Simulation summary

DFT-r2SCAN predicts that Ti$_{2}$Nb$_{3}$Mo$_{4}$ (P$\bar{3}$m1) has a net magnetization of 0.0 Bohr magnetons per atom.

DFT-r2SCAN gives Ho$_{5}$Sb$_{3}$ (P6$_{3}$/mcm) an enthalpy of formation of -1.1 eV/atom.

the study of a defect (r2SCAN, along one configuration coordinate) predicts that vanadium replacing niobium in Li$_{8}$TaNb$_{7}$O$_{24}$ (R3) has a defect emission linewidth (FWHM) at T = 300 K of 0.71 eV and a defect Huang-Rhys factor S of 14.9.

r2SCAN+rVV10 predicts that Y$_{5}$Tl$_{3}$ (P6$_{3}$/mcm) has an average volume per atom of 29 Å³/atom.

DFT-HSE06 gives Bi6O8S (R-3) (remark: with spin-orbit coupling) a decomposition energy ΔE$_{d}$ (compound minus competing phases) of 105 meV atom⁻¹.

the study of a defect (r2SCAN, against HSE06's band edges) gives interstitial Mg in IrN2 (P21/c) a formation energy of the defect with the Fermi level at mid-gap, under growth conditions that favour it of 6.59 eV and a formation energy of the interstitial with the Fermi level at midgap, referenced to the pure element of 5.05 eV.

DFT-HSE06 gives BiMg$_{2}$O$_{2}$(AsO$_{4}$) (Cmcm) a N$_{v}$*K* (electrons, HSE06) of 4.1, a minimum eigenvalue of the electron effective mass tensor at the HSE06 level of 0.47 m_0, an effective mass m* of electrons along the axis of largest mass from the HSE06 hybrid functional of 21.13 m_0, a min[E$_{CB2}$(k) − E$_{CB1}$(k)] for k near the CBM (HSE06) of 0.87 eV, an assured HSE06 conduction-band complexity factor of 4.1 and an assured m*$_{DOS}$,e (HSE06) of 2.70 m_0.

r2SCAN+rVV10 gives BiPd$_{2}$Te$_{3}$ (P$\bar{3}$m1) a net magnetization of 0.0 Bohr magnetons per atom.

r2SCAN+rVV10 predicts that RhAu$_{7}$ (111) (Fm$\bar{3}$m) has a γ$_{surf}$ of 1.3 J/m².

DFT-r2SCAN gives LaMn$_{7}$O$_{12}$ (Im$\bar{3}$) a crystal density of 5.73 g/cm3, a decomposition energy ΔE$_{d}$ (compound minus competing phases) of 5 meV atom⁻¹, an energy of cohesion of 5.35 eV/atom and a Fermi-level density of states of 0.15 per eV per atom.

DFT-r2SCAN predicts that LaIn$_{3}$ (110) (Pm$\bar{3}$m) has a work function φ of 3.7 eV.

DFT-r2SCAN gives CuCoS$_{4}$ (P2$_{1}$/c) an average volume per atom of 15 Å³/atom.